Q: What does RPBE//r2SCAN+rVV10 give for the reaction O-H* + ZrCp(NMe2)3 → O-Zr(NMe2)3* + CpH (first ligand exchange) on α-cristobalite SiO2(101) slab with 4.9 single Si–OH groups per square nanometer of surface (simulation box cross-sectional area: 1.63 nm2) (remark: r2SCAN+rVV10 missed its lab check on barriers; a barrierless path may exist; a higher saddle may lie on the way; includes a rearrangement after desorption)?
A: The overall barrier height including desorption, max(Ej − Ei) over all states i and later states j is 1.52 eV.